Computed values

Q: What does rev-vdW-DF2 give for hexagonal HfSeTe [No. 187]?
A: The mean density of states in a window of roughly ±0.4 eV centred on E_F is 0.454 states/eV per atom.

Task: estimate the r²SCAN+D3(BJ) result for orthorhombic ordered Sn0.5Si0.5O2 [No. 20].
Answer: V/N 15 Å³/atom

Task: estimate the DFT-LDA result for In2Ga2P3As [Amm2].
Answer: hole effective mass (harmonic mean over directions) 0.114 m₀

Q: What does DFT (PBEsol) give for TiCu2 [Cmcm]?
A: The mean density of states in a window of roughly ±0.2 eV centred on E_F is 0.556 states/eV per atom.